Simulation summary

Task: estimate the DFT-PBE result for SiSn in P3m1, #156.
Answer: density of states within about 0.2 eV of the Fermi level 0.142 states/eV per atom